Calculated properties

Task: estimate the LDA (VWN) result for BeKSb in #187.
Answer: mean electron effective mass 0.43 m_e

Task: estimate the r²SCAN+D3(BJ) result for AlPS<sub>3</sub> in #12 (remark: doubtful).
Answer: mean electron effective mass 0.39 m_e

Q: What does HLE17 give for Cd<sub>2</sub>HgMgS<sub>4</sub> in #121?
A: The mean electron effective mass is 0.25 m_e.

Q: What does PBEsol give for AuS<sub>3</sub>SrY in #63 (remark: doubtful)?
A: The mean electron effective mass is 0.27 m_e.

Q: What does r²SCAN give for Ir1 Li1 Se2 in R-3m (remark: doubtful)?
A: The mean electron effective mass is 0.59 m_e.

Task: estimate the rev-vdW-DF2 result for CF<sub>2</sub>LuSc in #12 (remark: doubtful).
Answer: mean electron effective mass 0.60 m_e

Q: What does PBEsol give for AlBInP<sub>3</sub> in #31?
A: The mean electron effective mass is 0.36 m_e.

Q: What does rMS-RPBEl give for CdIn<sub>2</sub>O<sub>6</sub>Si in #146?
A: The mean electron effective mass is 0.20 m_e.

Task: estimate the r²SCAN result for ordered Rb<sub>2</sub>Te<sub>0.5</sub>Se<sub>0.5</sub> in #123.
Answer: mean electron effective mass 0.33 m_e

Q: What does LDA give for CaSnBr4 in C2/m?
A: The mean electron effective mass is 0.54 m_e.

Q: What does mBEEF give for PbMgSnS3 in Imm2?
A: The mean electron effective mass is 0.30 m_e.

Q: What does HSE06+D3(BJ) give for Au<sub>3</sub>CuF<sub>8</sub> in #12?
A: The mean electron effective mass is 2.38 m_e.

Task: estimate the LDA (VWN) result for O<sub>3</sub>PdTe in #11.
Answer: mean electron effective mass 0.71 m_e

Q: What does MS-B86bl give for Ag<sub>2</sub>AsGaO<sub>4</sub> in #164?
A: The mean electron effective mass is 0.47 m_e.

Task: estimate the PBEsol result for AgGaMg<sub>2</sub>Te<sub>4</sub> in #121.
Answer: mean electron effective mass 0.12 m_e

Q: What does AK13 give for As<sub>2</sub>Na<sub>4</sub>Zn in #166 (remark: doubtful)?
A: The mean electron effective mass is 1.04 m_e.

Q: What does HLE17 give for AgCaSbSr in #216 (remark: doubtful: the gap is so narrow that the bands may be inverted)?
A: The mean electron effective mass is 0.21 m_e.

Task: estimate the LDA result for Mg<sub>2</sub>S<sub>4</sub>SeZn<sub>3</sub> in #160.
Answer: mean electron effective mass 0.16 m_e

Task: estimate the r²SCAN result for AlH<sub>6</sub>NaRb<sub>2</sub> in #225.
Answer: mean electron effective mass 0.40 m_e

Q: What does PBEsol give for Bi<sub>2</sub>K<sub>4</sub>Zn in #166?
A: The mean electron effective mass is 0.18 m_e.

Task: estimate the rVV10 result for ordered Sc<sub>2</sub>Se<sub>1.5</sub>Te<sub>1.5</sub> in #8 (remark: doubtful).
Answer: mean electron effective mass 0.43 m_e

Task: estimate the r²SCAN+rVV10 result for BeHg<sub>2</sub>Te<sub>3</sub> in #156 (remark: doubtful: the gap is so narrow that the bands may be inverted).
Answer: mean electron effective mass 0.03 m_e

Task: estimate the r²SCAN result for As<sub>2</sub>CdLi<sub>2</sub>Zn in #160.
Answer: mean electron effective mass 0.06 m_e

Task: estimate the LDA result for Al<sub>2</sub>GeMgN<sub>4</sub> in #6.
Answer: mean electron effective mass 0.28 m_e

Q: What does HSE06 give for HgP<sub>3</sub>SbSn<sub>2</sub>Zn in #1?
A: The mean electron effective mass is 0.05 m_e.

Q: What does r²SCAN+rVV10 give for Cl<sub>6</sub>KRbSn in #156?
A: The mean electron effective mass is 0.61 m_e.

Q: What does PBEsol give for ordered MgSe<sub>0.8</sub>Te<sub>0.2</sub> in #160?
A: The mean electron effective mass is 0.18 m_e.

Q: What does PBEsol give for F<sub>6</sub>MgPd in #225?
A: The mean electron effective mass is 1.09 m_e.

Q: What does HSE06 give for Mg3Zn3SiO8 in C2/m?
A: The mean electron effective mass is 0.32 m_e.

Q: What does r²SCAN give for CGePt<sub>2</sub>Zr<sub>2</sub> in #160?
A: The mean electron effective mass is 0.12 m_e.

Task: estimate the HSE06 result for Pb2AlNbO6 in Fm-3m.
Answer: mean electron effective mass 0.58 m_e

Q: What does PBEsol give for Ba2CaSrNb2O9 in P-3m1?
A: The mean electron effective mass is 0.90 m_e.